{"formula": "TaMoSe4", "sg": "Pmma", "case": "sheet, 4 layers", "xc": "HISS", "work function φ [eV]": 5.8}
{"formula": "barium scandium oxide (Ba2ScO4)", "sg": "I4/mmm", "case": "(001)-oriented surface, 13.2 Å thick", "xc": "AM05", "remark": "doubtful", "work function φ [eV]": 3.6}
{"formula": "intermetallic TiTaWAl", "case": "slab model of the (110) surface, about 12 Å thick, with gallium in place of the outermost aluminum", "xc": "r2SCAN", "work function φ [eV]": 4.8}
{"formula": "molybdenum rhenium sulfide (MoReS4)", "sg": "Pc", "case": "2D sheet, 2-layer", "xc": "WC", "work function φ [eV]": 4.4}
{"formula": "silver tin selenide (AgSn2Se3)", "sg": "Immm", "case": "(010)-oriented surface, 5.7 Å thick", "xc": "r2SCAN", "work function φ [eV]": 4.8}
{"formula": "TiS2 (titanium disulfide)", "sg": "C2/m", "case": "2D sheet, 2-layer", "xc": "rVV10", "work function φ [eV]": 6.0}
{"formula": "intermetallic Nb2CoAl3", "sg": "P6_3/mmc", "case": "(10-10)-oriented surface, 4.4 Å thick", "xc": "HSE06", "work function φ [eV]": 4.1}
{"formula": "B2 RuV", "case": "(110)-oriented surface, 12.6 Å thick", "xc": "r2SCAN+SOC", "work function φ [eV]": 4.6}
{"formula": "cobalt gallium germanide (CoGaGe)", "sg": "P4/nmm", "case": "(100)-oriented surface, 3.9 Å thick", "xc": "PBEsol", "work function φ [eV]": 4.7}
{"formula": "intermetallic Fe3Pt2Ni", "sg": "P4/mmm", "case": "(110)-oriented surface, 3.7 Å thick", "xc": "HSE06", "remark": "doubtful", "work function φ [eV]": 4.6}
{"formula": "intermetallic PtNi3Al6", "sg": "P3m1", "case": "(11-20)-oriented surface, 6.1 Å thick", "xc": "HISS", "work function φ [eV]": 4.8}
{"formula": "intermetallic V4Rh5", "case": "slab model of the (100) surface, film thickness ~8 Å, {110}-oriented with respect to the parent cubic axes, Ru in place of the outermost Rh", "xc": "HSE06", "work function φ [eV]": 3.9}
{"formula": "ytterbium silicide (Yb5Si3)", "sg": "P6_3/mcm", "case": "(10-11)-oriented surface, 7.1 Å thick", "xc": "PBEsol", "remark": "doubtful: the cells may differ in a second way, such as a distortion that only some of them made, so their differences needn't come from the stated change", "work function φ [eV]": 3.2}
{"formula": "intermetallic La2Ir", "case": "slab model of the (10-10) surface, about 11 Å thick, with cerium in place of the outermost lanthanum", "xc": "PBEsol+SOC", "work function φ [eV]": 2.7}
{"formula": "Mo2Se5TeV", "sg": "Cm", "case": "2D sheet, 2-layer", "xc": "LDA", "remark": "doubtful", "work function φ [eV]": 5.5}
{"formula": "intermetallic CaLa2Ni2", "sg": "Cmmm", "case": "(100)-oriented surface, 8.3 Å thick", "xc": "MS-PBEl", "remark": "doubtful: the cells may differ in a second way, such as a distortion that only some of them made, so their differences needn't come from the stated change", "work function φ [eV]": 2.2}
{"formula": "intermetallic ZrRh3Zn2", "sg": "P-3m1", "case": "(10-10)-oriented surface, 11.3 Å thick", "xc": "r2SCAN+SOC", "work function φ [eV]": 4.0}
{"formula": "intermetallic Rh7Ni2", "sg": "P-31m", "case": "(10-10)-oriented surface, 7.9 Å thick", "xc": "PBEsol", "work function φ [eV]": 4.7}
{"formula": "barium nickel germanide (BaNiGe)", "case": "slab model of the (001) surface, thickness ≈ 8 Å, indices referred to the ordered cell", "xc": "WC", "work function φ [eV]": 3.6}
{"formula": "intermetallic Sc5In4Ga", "sg": "P4/mmm", "case": "(110)-oriented surface, 9.0 Å thick", "xc": "HSEsol", "work function φ [eV]": 3.8}
{"formula": "LaRh2B2N", "sg": "I4/mmm", "case": "(100) surface, 7.7 Å film", "xc": "r2SCAN", "work function φ [eV]": 3.7}
{"formula": "intermetallic Y2Ag2Sn", "sg": "P4/mbm", "case": "(100)-oriented surface, 11.4 Å thick", "xc": "HSE06", "work function φ [eV]": 3.1}
{"formula": "yttrium antimonide (Y2Sb)", "sg": "I4/mmm", "case": "(100)-oriented surface, 6.6 Å thick", "xc": "HISS+SOC", "work function φ [eV]": 3.0}
{"formula": "intermetallic Ti2CoGa", "sg": "P4/mmm", "case": "(110)-oriented surface, 9.8 Å thick", "xc": "r2SCAN+rVV10", "work function φ [eV]": 4.3}